Computed values

Lu2B (Fm-3m)
functional: DFT-r2SCAN
remark: without LO-TO splitting
maximum zone-center phonon frequency (no LO-TO splitting): 372 cm^-1

SnCdCu2Se3Te (Cm)
functional: BEEF-vdW
remark: without LO-TO splitting
maximum zone-center phonon frequency (no LO-TO splitting): 202 cm^-1

Cs2K2Mg4SbAs3 (I4mm)
functional: DFT-r2SCAN
remark: without LO-TO splitting
maximum zone-center phonon frequency (no LO-TO splitting): 314 cm^-1

Hf5Se (C2/m)
functional: DFT-r2SCAN
remark: without LO-TO splitting
maximum zone-center phonon frequency (no LO-TO splitting): 165 cm^-1

VHfN2 (I41/amd)
functional: SevenNet-0 (machine-learned potential)
remark: not the ground state; without LO-TO splitting
maximum zone-center phonon frequency (no LO-TO splitting): 426 cm^-1

ferroelectric TaLiO3 (R3c), uniaxial [0001] strain of +1.5%
functional: PET-OMat-S (machine-learned potential)
remark: without LO-TO splitting
maximum zone-center phonon frequency (no LO-TO splitting): 881 cm^-1

Al4Ga2N5P (P3m1), biaxial ε_∥ = +1.5%, (11-20) plane
functional: DFT-r2SCAN
remark: without LO-TO splitting
maximum zone-center phonon frequency (no LO-TO splitting): 789 cm^-1

Bi2Ca2Sr2S (I4/mmm), uniaxial [001] strain of -4.5%
functional: DFT-PBEsol
remark: without LO-TO splitting
maximum zone-center phonon frequency (no LO-TO splitting): 382 cm^-1

HfMgO3 (R-3), same cell size and shape as CdHfO3
functional: r2SCAN+D3(BJ)
remark: without LO-TO splitting
maximum zone-center phonon frequency (no LO-TO splitting): 606 cm^-1

MgAgSr2 (Amm2)
functional: DFT-HSE06
remark: without LO-TO splitting
maximum zone-center phonon frequency (no LO-TO splitting): 195 cm^-1

B3N2P (I-4m2), at 5 GPa
functional: DFT-r2SCAN
remark: without LO-TO splitting
maximum zone-center phonon frequency (no LO-TO splitting): 1067 cm^-1

Mg2Zn2S3Te (Amm2), at 4 GPa
functional: DFT-r2SCAN
remark: without LO-TO splitting
maximum zone-center phonon frequency (no LO-TO splitting): 422 cm^-1

YRuSi (P4/nmm), on the lattice of YFeSi
functional: DFT-HSE06
remark: without LO-TO splitting
maximum zone-center phonon frequency (no LO-TO splitting): 405 cm^-1

HfLiNO (P-6m2)
functional: DFT (LDA)
remark: without LO-TO splitting
maximum zone-center phonon frequency (no LO-TO splitting): 631 cm^-1

MnBeZn2O4 (I-42m), -0.8% uniaxial strain along [110]
functional: DFT-HSE06
remark: without LO-TO splitting
maximum zone-center phonon frequency (no LO-TO splitting): 663 cm^-1

Ca4Cu (Pm-3m)
functional: DFT-PBEsol
remark: without LO-TO splitting
maximum zone-center phonon frequency (no LO-TO splitting): 217 cm^-1

ordered BeS0.5Se0.5 (I-42d)
functional: DFT-r2SCAN
remark: without LO-TO splitting
maximum zone-center phonon frequency (no LO-TO splitting): 637 cm^-1

Au4Al3 (I4/mmm), +5.4% shear strain between [110] and [001]
functional: EAM (force field)
remark: doubtful: it relaxed to a cell whose proportions differ from the given one's by over 8%; without LO-TO splitting
maximum zone-center phonon frequency (no LO-TO splitting): 232 cm^-1

SnAg4Pd (C2/m)
functional: MACE-MPA-0 (machine-learned potential)
remark: without LO-TO splitting
maximum zone-center phonon frequency (no LO-TO splitting): 147 cm^-1

NiAs-type SnIr
functional: BEEF-vdW
remark: without LO-TO splitting
maximum zone-center phonon frequency (no LO-TO splitting): 161 cm^-1

CuPdScY (F-43m)
functional: SevenNet-0 (machine-learned potential)
remark: without LO-TO splitting
maximum zone-center phonon frequency (no LO-TO splitting): 176 cm^-1

PbInTi6 (Pm-3)
functional: DFT-PBEsol
remark: without LO-TO splitting
maximum zone-center phonon frequency (no LO-TO splitting): 313 cm^-1

NaCl-type ScS, uniaxial [001] strain of -2.25%
functional: rev-vdW-DF2
remark: without LO-TO splitting
maximum zone-center phonon frequency (no LO-TO splitting): 370 cm^-1

Sn2Cd2MgSe5 (R3m)
functional: PET-OMat-S (machine-learned potential)
remark: without LO-TO splitting
maximum zone-center phonon frequency (no LO-TO splitting): 233 cm^-1